First-principles data

| Compound | Case | Theory | Bond length from Ni to the ligand's phosphoryl O [Å] | Shortest bond length from Ni to water [Å] | Longest bond length from Ni to water [Å] |
|---|---|---|---|---|---|
| [Ni(C2H7O7P2)(H2O)5]⁺ cation in water | octahedral, triplet, ligand bound by 1 phosphoryl O, protonated at alcohol O and phosphoryl O ×3; ligand, in any protonation state: 1-hydroxyethane-1,1-diphosphonate | B3LYP-D4/C-PCM with no outer waters | 2.024 | 2.078 | 2.127 |